DFT results

β-rubidium oxalate
functional: DFT (r2SCAN)
crystal density: 3.35 g/cm3
E_hull (compound itself excluded from the hull): 29 meV/atom
cohesive energy (E_coh): 5.18 eV atom⁻¹

Mg₂TiIr₃ (space group Cmmm)
functional: DFT (r2SCAN)
crystal density: 12.71 g/cm3
E_hull (compound itself excluded from the hull): -7 meV/atom
cohesive energy (E_coh): 5.63 eV atom⁻¹
Fermi-level density of states: 0.27 per eV per atom